ZrSHCl (space group R3m), neutral point defect Va_Cl, 28-atom cell, μi = μi(pure element) by PET-OMat-S (machine-learned potential) (remark: doubtful: it includes the strain energy of another functional's geometry) -> ΔEf 3.3 eV
rutile tin(IV) oxide (space group P4_2/mnm) by HSE12 -> calculated maximum gap around the Fermi energy 3.384 eV, calculated electronic gap between occupied and empty levels 3.384 eV; vs measured: band gap 3.6 eV (tetragonal)
Au-In-Bi compound Au3InBi2 (space group Cmcm) by HSE -> calculated Eg 0.0 eV
Lu-Ni-Pb compound LuNiPb (space group P-62m) by DFT-LDA (remark: doubtful: it includes the strain energy of another functional's geometry) -> formation enthalpy -0.4 eV atom⁻¹